Computed values

Calculations on O8 Sb2 Sr3 [R3̄m, no. 166] (under biaxial strain of +1% in the (0001) plane) with GW (G0W0@r2SCAN) yield a computed lowest direct bandgap of 5.082 eV.